Computed values

Ir5Al3 in Cmmm (same cell size and shape as Pt5Al3) was studied in MN12-SX, where its theoretical band gap equals 0.00 eV. Within DFT-HSE06, Hf2TiCoV4Ge4 in Amm2 (at 5 GPa) is found to have a density of states within about 0.4 eV of the Fermi level of 0.457 states/eV per atom. Within DFT-r2SCAN, Sc3Sb2Te in P-3m1 is found to have a formation energy of -1.22 eV/atom. Within DFT (LDA), MoFeCoSi in F-43m is found to have a theoretical band gap of 0.00 eV. MoVS2Se2 in P3m1 (at 3 GPa) was studied in r²SCAN+D3(BJ), where its net magnetic moment equals 0.16 μB/atom. LiBa2CuP2 in P-6m2 was studied in PET-MAD-S 1.6+D3(BJ) (machine-learned potential), where its lowest optical phonon at the zone centre (negative if imaginary) equals 73.41 cm⁻¹, its mean lattice thermal conductivity at 300 K equals 1.879 W/(m K), its lattice thermal conductivity across the c axis at 300 K equals 1.641 W/(m K), its lattice thermal conductivity along the c axis at 300 K equals 2.355 W/(m K) and its mean lattice thermal conductivity at 300 K with a single isotope of each element equals 1.908 W/(m K). Within DFT-PBEsol, ZrSi5C6 in R3 is found to have a volume of 11.1 Å³/atom. RhScAl2S6 in R-3 was studied in DFT-r2SCAN, where its static dielectric constant equals 17.3.